According to r²SCAN, ordered SrAg2In1.5Al0.5 (space group #115) has a nearest neighbours (Ag–Al) of 2.75 Å, a nearest neighbours (Ag–In) of 2.75 Å and a nearest neighbours (Sr–Ag) of 3.50 Å.
At the r²SCAN level, Zr4Fe2Al5 (space group P2/m) shows a plasma frequency of 3.09 eV, a rms Fermi velocity of 3.71 ×10⁵ m/s, a resistivity times mean free path of 20.3 ×10⁻¹⁶ Ω m², a lowest plasma frequency of 2.57 eV, a highest plasma frequency of 3.75 eV and a resistivity times mean free path along best axis of 14.5 ×10⁻¹⁶ Ω m².
According to r²SCAN, Pt3PdV2 (space group #25) has a plasma frequency of 3.69 eV, a rms Fermi velocity of 3.85 ×10⁵ m/s, a resistivity times mean free path of 16.0 ×10⁻¹⁶ Ω m², a lowest plasma frequency of 2.56 eV, a highest plasma frequency of 4.66 eV and a resistivity times mean free path along best axis of 11.8 ×10⁻¹⁶ Ω m².
At the r²SCAN level, Cu3MnSe4 (space group I-42m) shows a volume of 21.0 Å³ per atom.